Computed values

At the r2SCAN level, Ge7C5 [Cm] (remark: doubtful) shows a near-Fermi-level density of states (DOS, window half-width ≈ 0.4 eV) of 0.109 states/eV per atom.
At the r2SCAN level, Ga5N3As2 [C2] shows an average volume per atom of 15.1 Å3/atom.
At the PBEsol level, a (110)-oriented surface of NbMoCr2C2 [P4mm] (6.5 Å film) shows a surface formation energy of 2.11 J/m^2.
According to PBEsol, Ti at the Ta position (Ti_Ta) in TaNb2VN4 [Pmm2] (1 in 4) has a substitution energy of -0.58 eV.